{"formula": "pristine (0001) face of the α polymorph of Al₂O₃", "case": "ordered monolayer of the phosphonic acid C10H6F17O3P (R-PO(OH)2 → RPO3H* + H*, R = 1H,1H,2H,2H-perfluorodecyl, H* on a surface anion), 2.56 × 10¹⁴ molecules/cm², 1 per cell", "xc": "rev-vdW-DF2", "remark": "protons moved, so the layer isn't quite the equation's product; includes a rearrangement of the surface", "number of gauche bonds in the tails [per cell]": 0, "mean number of bonds to the surface [per molecule]": 3, "mean bond length from the molecule's O to the surface's Al [Å]": 1.82}
{"formula": "bare Cu(111) surface", "case": "ordered monolayer of the alkyne C12H5F17 (R-C≡CH → RCC* + ½ H2, R = 1H,1H,2H,2H-perfluorodecyl), 3.64 × 10¹⁴ molecules/cm², 2 per cell", "xc": "rev-vdW-DF2", "number of gauche bonds in the tails [per cell]": 0, "mean number of bonds to the surface [per molecule]": 4.5, "mean bond length from the molecule's C to the surface's Cu [Å]": 2.14}
{"formula": "bare Ru(0001)", "case": "ordered monolayer of the amine C4H11N (R-NH2 → RNH2*, R = butyl), 4.54 molecules per nm², 2 per cell", "xc": "rev-vdW-DF2", "number of gauche bonds in the tails [per cell]": 0, "mean number of bonds to the surface [per molecule]": 1, "mean bond length from the molecule's N to the surface's Ru [Å]": 2.23}
{"formula": "bare monoclinic HfO₂(1̄11) substrate", "case": "ordered monolayer of the sulfonic acid C10H5F17O3S (R-SO3H → RSO3* + H*, R = 1H,1H,2H,2H-perfluorodecyl, H* on a surface anion), 2.29 × 10¹⁴ molecules/cm², 1 per cell", "xc": "rev-vdW-DF2", "number of gauche bonds in the tails [per cell]": 0, "mean number of bonds to the surface [per molecule]": 2, "mean bond length from the molecule's O to the surface's Hf [Å]": 2.23}
{"formula": "bare Mo(110) surface", "case": "ordered monolayer of the carboxylic acid C12H24O3 (R-COOH → RCOO* + ½ H2, R = 11-hydroxyundecyl), 4.77 × 10¹⁴ molecules/cm², 1 per cell", "xc": "rev-vdW-DF2", "remark": "a carboxylate has bent over, and binds through its carbon too", "number of gauche bonds in the tails [per cell]": 0, "mean number of bonds to the surface [per molecule]": 6, "mean bond length from the molecule's O to the surface's Mo [Å]": 2.19, "mean bond length from the molecule's C to the surface's Mo [Å]": 2.46}
{"formula": "bare W(110) surface", "case": "ordered monolayer of the carboxylic acid C9H18O2 (R-COOH → RCOO* + ½ H2, R = octyl), 4.04 × 10¹⁴ molecules/cm², 2 per cell", "xc": "rev-vdW-DF2", "remark": "a carboxylate has bent over, and binds through its carbon too", "number of gauche bonds in the tails [per cell]": 0, "mean number of bonds to the surface [per molecule]": 4, "mean bond length from the molecule's O to the surface's W [Å]": 2.15, "mean bond length from the molecule's C to the surface's W [Å]": 2.49}
{"formula": "bare anatase TiO2(101)", "case": "ordered monolayer of the alcohol C18H38O (R-OH → RO* + H*, R = octadecyl, H* on a surface anion), 3.45 molecules per nm², 2 per cell", "xc": "rev-vdW-DF2", "remark": "protons moved, so the layer isn't quite the equation's product", "number of gauche bonds in the tails [per cell]": 0, "mean number of bonds to the surface [per molecule]": 1, "mean bond length from the molecule's O to the surface's Ti [Å]": 2.27}
{"formula": "bare Ag(111) surface", "case": "ordered monolayer of the phosphonic acid C8H19O3P (R-PO(OH)2 → RPO3H* + ½ H2, R = octyl), 3.97 × 10¹⁴ molecules/cm², 2 per cell", "xc": "rev-vdW-DF2", "number of gauche bonds in the tails [per cell]": 0, "mean number of bonds to the surface [per molecule]": 3, "mean bond length from the molecule's O to the surface's Ag [Å]": 2.38}